Q: What does r²SCAN give for RbTaO3 (space group Pm-3m)?
A: The electron effective mass m* is 0.42 m_e.

Q: What does PET-OMat-S (machine-learned potential) give for Ge2 V2 W1 (space group No. 127)?
A: The K_0 is 182 GPa.

Task: estimate the HSE03 result for Co1 Ga6 La1 (space group No. 123).
Answer: cell volume per atom 18.1 Å3/atom

Q: What does r²SCAN give for Cd3HgSe4 (space group Pm) (-1.2% biaxial strain in the (100) plane)?
A: The E_strained − E_unstrained is 2.421 meV/atom and the average in-plane normal stress (+ tensile, − compressive) is -1.008 GPa.

Task: estimate the evGW0@r2SCAN result for Ca2 I6 Mn1 (space group No. 162) (at 2 GPa).
Answer: calculated E_gap 4.72 eV

Task: estimate the GGA-PBEsol result for Al1 Bi1 H1 Rb1 (space group No. 156).
Answer: K_0 24 GPa

Q: What does SCAN give for RbMgBiCl6 (space group P312) (at 4.5 GPa)?
A: The calculated E_gap is 4.15 eV.

Task: estimate the GGA-PBEsol result for indium(I) bromide (space group No. 63) ((010) biaxial strain, ε = -3%).
Answer: E_strained − E_unstrained 8.639 meV/atom and average in-plane normal stress (+ tensile, − compressive) -1.419 GPa

Task: estimate the WC result for Cl1 F1 H8 N2 (space group No. 216) (at 2.5 GPa).
Answer: cell volume per atom 7.1 Å3/atom

Q: What does r²SCAN give for Au4TeSeS6 (space group P1)?
A: The optical absorption threshold at 10 per micron is 1.702 eV, the reflectance (589 nm) is 36.67 %, the refractive index at a wavelength of 589 nm is 3.486, the extinction coefficient κ (λ = 589 nm) is 1.376, the refractive index at a wavelength of 193 nm is 1.970 and the extinction coefficient κ (λ = 193 nm) is 1.624.

Q: What does GGA-PBEsol give for niobium (uniaxial [001] strain of -3%, laterally clamped)?
A: The electronic DOS in a window of about ±0.2 eV centered on the Fermi energy is 1.480 states/eV per atom, the mean magnitude of the group velocity on the Fermi surface is 5.703 10⁵ m/s, the E_strained − E_unstrained is 13.27 meV/atom and the uniaxial normal stress (compression negative) is -8.279 GPa.

Q: What does HSE give for WMo2O8 (space group C2/m) (remark: doubtful: it includes the strain energy of another functional's geometry)?
A: The formation energy is -1.91 eV/atom.

Q: What does r²SCAN give for AgSc2CSn (space group P4/mmm)?
A: The cell volume per atom is 18.1 Å3/atom.

Task: estimate the HSE result for Hf2CSe MAX phase (+2.4% biaxial strain in (0001), no Poisson relaxation).
Answer: electronic DOS in a window of about ±0.2 eV centered on the Fermi energy 0.137 states/eV per atom

Task: estimate the HSE result for Au1 In1 (space group No. 62) (+1.2% [100] uniaxial strain).
Answer: electronic DOS in a window of about ±0.2 eV centered on the Fermi energy 0.246 states/eV per atom, E_strained − E_unstrained 0.662 meV/atom and uniaxial normal stress (compression negative) 0.351 GPa

When Bi (rhombohedral, R-3m) at ambient pressure is measured, the density is 9.8 g/cm³ (298 K).
Q: What does GGA-PBEsol give for bismuth (space group No. 62) (at 6 GPa)?
A: The density is 12.39 g/cc, the average nearest-neighbour interatomic distance is 3.192 Å, the d_min(Bi–first shell) is 3.192 Å, the maximum first-shell bond length around bismuth is 3.266 Å and the volume change is -15.72 %.